Computed values

Compound & Case & Method & Remark & ¹⁷O quadrupole coupling constant (C_Q) [MHz] & Quadrupole asymmetry parameter η \\
\hline
a-InGaZnO$_{4}$ (low density, 4.75 g/cc) & O atom (bonded to 3 In; 3.38 Å from the defect) at an O vacancy holding one H (charge -1; as H on metal; the missing O was bonded to 2 In and 1 Zn; nearest metals In at 1.4 Å, In at 2.4 Å, Zn at 2.6 Å, Ga at 3.1 Å and In at 3.7 Å) & r²SCAN & such values missed their lab check; a learned potential made the glass; metals trap two of the electrons, and in HSE06 such forms are almost never as stable as charge +1 & 5.79 & 0.71 \\